Simulation summary

r²SCAN+rVV10, for the best-conducting or the mean polarisation run on protactinium mononitride (space group Fm-3m) (remark: above a zero of ε1 at 1.41 eV that is too damped to count) finished: E_pl of the lowest plasmon mode (best-conducting or average polarization) = 13.95 eV
PBEsol, for the best-conducting or the mean polarisation run on antiperovskite La3InC, wavelength: 555, thickness: 200 (remark: above a zero of ε1 at 0.82 eV that is too damped to count) finished: E_pl of the lowest plasmon mode (best-conducting or average polarization) = 7.27 eV
r²SCAN+rVV10, for the best-conducting or the mean polarisation run on Hf2Zn (space group I4/mmm) (remark: above a zero of ε1 at 0.96 eV that is too damped to count) finished: E_pl of the lowest plasmon mode (best-conducting or average polarization) = 15.55 eV
r²SCAN, for the best-conducting or the mean polarisation run on RhCu2Ga7 (space group P4/mnc) (remark: above a zero of ε1 at 1.90 eV that is too damped to count) finished: E_pl of the lowest plasmon mode (best-conducting or average polarization) = 14.83 eV
r²SCAN, for the best-conducting or the mean polarisation run on Sr4Ag3Zn (space group Pmm2) finished: E_pl of the lowest plasmon mode (best-conducting or average polarization) = 4.30 eV
r²SCAN+rVV10, for the best-conducting or the mean polarisation run on Sc3Co2Ge3 (space group Cmcm) (remark: above a zero of ε1 at 0.45 eV that is too damped to count) finished: E_pl of the lowest plasmon mode (best-conducting or average polarization) = 16.96 eV
r²SCAN, for the best-conducting or the mean polarisation run on ordered NiGe0.5Si0.5 (space group P21/m) (remark: above a zero of ε1 at 1.21 eV that is too damped to count) finished: E_pl of the lowest plasmon mode (best-conducting or average polarization) = 19.98 eV
r²SCAN, for the best-conducting or the mean polarisation run on Mg2Ni3Zn (space group R-3m) finished: E_pl of the lowest plasmon mode (best-conducting or average polarization) = 12.48 eV